Calculated properties

According to GGA-PBEsol, Sr3ZnO4 [Pm-3m] has an atomic volume of 15.4 Å^3/atom. At the GGA-PBEsol level, BaZrSn2O7 [C2] shows an atomic volume of 16.0 Å^3/atom. According to CHGNet 0.3.0 (machine-learned potential), chromium antimonate [Cmmm] has an atomic volume of 11.3 Å^3/atom. According to SOGGA, ordered Pb2ZnSe1.5Te1.5 [C2/m] (at a pressure of 4.5 GPa) has an atomic volume of 25.0 Å^3/atom. According to GGA-PBEsol, ZrAl5C4 [P3m1] has an atomic volume of 12.5 Å^3/atom. At the MACE-MPA-0 (machine-learned potential) level, CrFePt6 [P4/mmm] shows an atomic volume of 15.0 Å^3/atom. According to rev-vdW-DF2, TaW3S7Te [P3m1] (uniaxially strained by -1.5% along [11-20]) has an atomic volume of 18.9 Å^3/atom. According to GGA-PBEsol, PdPt5B2 [Immm] has an atomic volume of 13.3 Å^3/atom. At the r2SCAN meta-GGA level, Ag8SbP2 [C2/m] shows an atomic volume of 18.9 Å^3/atom. According to GGA-PBEsol, RuAgP [F-43m] has an atomic volume of 15.1 Å^3/atom. At the GGA-PBEsol level, Sb2AsTe [C2/m] shows an atomic volume of 27.1 Å^3/atom. At the HSE06 hybrid DFT level, SrSn2Se3 [Immm] (uniaxially strained by -1.2% along [010]) shows an atomic volume of 28.4 Å^3/atom.